Calculated properties

Formula, Symmetry, System, Functional, Remark, Result
θ-Al2O3, C2/m, "H–vacancy defect pair (H_{i}–V_{O}), charge 0, spin 1/2, on the O site with 3 Al at a mean 1.79 Å, about Cs symmetry, nucleus: Al with 1 H at 1.72 Å and 5 O at 1.85 to 2.01 Å, 3.37 Å from the atom with the most spin", PBEsol on HSE06 geometries, "this charge is never the stable one; the sign means little, as η is near 1", ²⁷Al quadrupolar coupling constant 4.62 MHz
aluminum nitride AlN, -, "Li–Ge defect pair (Li_{Al}–Ge_{Al}), charge +1, spin 1, about C1 symmetry, nucleus: Al with 4 N at 1.86 to 1.90 Å, 4.61 Å from the atom with the most spin", HSE06 hybrid DFT, the ground state is unsure, ²⁷Al quadrupolar coupling constant -4.00 MHz; ηQ 0.70; net spin within the atom's Voronoi cell -0.002 electrons; Ns↑ − Ns↓ in the atom's PAW sphere -0.003 electrons; net p-electron spin within the atom's projector augmented-wave sphere -0.005 electrons; integrated d spin density inside the atomic PAW sphere 0.004 electrons
baddeleyite (ZrO2), -, "Sc–Al defect pair (Sc_{Zr}–Al_{Zr}), charge -1, spin 1/2, about C1 symmetry, nucleus: Al with 6 O at 1.86 to 2.05 Å, part of the defect, 2.05 Å from the atom with the most spin", DD-PBE0 on HSE06 geometries, this charge is never the stable one, ²⁷Al quadrupolar coupling constant 4.95 MHz; net spin within the atom's Voronoi cell -0.007 electrons
HfO2, Pca21, "Al on Hf's site next to N on O's site, charge +1, spin 1/2, on the O site with 3 Hf at a mean 2.10 Å, about C1 symmetry, nucleus: Al with 4 O at 1.81 to 2.02 Å and 1 N at 1.93 Å, part of the defect, 1.93 Å from the atom with the most spin", HSE06 hybrid DFT, the electron may be partly the host's own, ²⁷Al quadrupolar coupling constant -10.3 MHz; ηQ 0.53; net spin within the atom's Voronoi cell -0.004 electrons; Ns↑ − Ns↓ in the atom's PAW sphere -0.004 electrons; net p-electron spin within the atom's projector augmented-wave sphere -0.004 electrons; integrated d spin density inside the atomic PAW sphere 0.001 electrons
rutile (TiO2), -, "Mg–Al defect pair (Mg_{Ti}–Al_{Ti}), charge 0, spin 1/2, about C1 symmetry, nucleus: Al with 6 O at 1.77 to 2.04 Å, part of the defect, 2.04 Å from the atom with the most spin", PBEsol on HSE06 geometries, "a lower, rearranged state exists", ²⁷Al quadrupolar coupling constant 5.46 MHz; net spin within the atom's Voronoi cell -0.003 electrons
hexagonal GeO2, -, "F–Al defect pair (F_{O}–Al_{Ge}), charge -1, spin 1/2, about C1 symmetry, nucleus: Al with 3 O at 1.72 to 1.74 Å and 1 F at 1.73 Å, part of the defect, 3.28 Å from the atom with the most spin", DD-PBE0 on HSE06 geometries, this charge is never the stable one, ²⁷Al quadrupolar coupling constant 6.43 MHz; net spin within the atom's Voronoi cell 0.003 electrons